Simulation summary

Within LDA, BaCu₂P₂ [I4/mmm] (under biaxial strain of +3.6% in the (100) plane) is found to have an electronic DOS in a window of about ±0.2 eV centered on the Fermi energy of 0.524 states/eV per atom.